We ran HSE06 on body-centered tetragonal In and found that its density of states within about 0.4 eV of the Fermi level is 0.435 states/eV per atom.

We ran LDA on spinel Mg2VO4 and found that its density of states within about 0.4 eV of the Fermi level is 0.363 states/eV per atom, its spin polarisation near the Fermi level is 99.56 % and its largest spin moment on one atom is 1.037 μB.

When a neutral S-site vacancy (site 3 of 4) in VMo2TaS8 (Imm2) (calculated in a cell of 24 atoms) is calculated with rVV10, the density of states within about 0.4 eV of the Fermi level is 0.362 states/eV per atom, the spin polarisation near the Fermi level is -17.25 %, the net spin moment of the cell is 3.217 μB and the largest spin moment on one atom is 1.001 μB.

When Si substituting for As in Y5As3 (P-31m) (1 in 18) is calculated with r2SCAN+SOC, the density of states within about 0.4 eV of the Fermi level is 0.668 states/eV per atom.

When a neutral Cr-site vacancy in PdCr2Te4 (I41/amd) (calculated in a cell of 28 atoms) is calculated with r2SCAN, the density of states within about 0.4 eV of the Fermi level is 0.529 states/eV per atom, the spin polarisation near the Fermi level is -4.41 %, the net spin moment of the cell is 18.94 μB and the largest spin moment on one atom is 3.290 μB.

When Ba2Ag4Ga3Al (C222) is calculated with rev-vdW-DF2, the density of states within about 0.4 eV of the Fermi level is 0.593 states/eV per atom.

When Co25Pb2 (I4/mmm) (middle pair) is calculated with r2SCAN, the density of states within about 0.4 eV of the Fermi level is 0.795 states/eV per atom, the spin polarisation near the Fermi level is -63.72 % and the largest spin moment on one atom is 1.994 μB.

When Hf2NbS3Te3 (P3m1) is calculated with r2SCAN+rVV10, the density of states within about 0.4 eV of the Fermi level is 0.401 states/eV per atom.